DFT (LDA) run on K3Cl2I (space group #187), under an applied pressure of 2 GPa finished: electron effective mass m* = 0.40 m_e
DFT (LDA) run on Tl3AsS3 (space group #160), biaxially strained by -2% in the (11-20) plane finished: electron effective mass m* = 0.57 m_e
DFT-PBEsol run on TeMoO6 (space group #127), under an applied pressure of 15 GPa (remark: doubtful) finished: electron effective mass m* = 0.15 m_e
DFT-PBEsol run on ScIn3O6 (space group R3), +2% uniaxial strain along [11-20] finished: electron effective mass m* = 0.27 m_e